Cu2HgSiTe2Se2 (No. 5), interstitial sulfur atom by the study of a defect (r2SCAN+rVV10, against HSE06's band edges) → defect's formation energy in mid-gap, under the growth that favours it 2.08 eV, interstitial's formation energy in mid-gap, from its element 1.08 eV